Calculated properties

compound  system  theory  remark  result
amorphous SiO2 with an amorphous Al2O3 overlayer  Al atom (bonded to 3 O at 1.78 to 1.86 Å and 1 Al at 2.67 Å; 1.6 Å from the defect's centre; 4.0 Å into the amorphous Al2O3 from the interface) at an O vacancy (charge -2; 5.2 Å into the amorphous Al2O3 from the interface) in a stack  PBEsol ΔSCF on HSE06 geometries  atoms' shifts narrowly missed their lab check; one small model of the interface; the frozen core made Al's shifts 12% off in test molecules  ΔBE (Al 2p, same atom, with defect minus without) -2.25 eV; initial-state component of the Al 2p CLS vs. the same atom in the defect-free cell -1.68 eV; contribution of final-state screening to the aluminum 2p XPS shift compared with the same atom without the defect -0.57 eV
wurtzite AlN  yttrium–vacancy complex (Y_Al–V_N), charge +3, atom: Al with 4 N at 1.83 to 2.10 Å and 3 Al at 2.60 Å, 2.7 Å from the defect  r²SCAN ΔSCF  such values missed their lab check, which had only other elements  binding-energy shift of the Al 2p photoemission peak from its position in the defect-free material 1.73 eV; Al 2p BE shift due to initial-state effects, relative to the perfect lattice 1.75 eV; final-state contribution to the Al 2p core-level shift relative to the perfect crystal -0.02 eV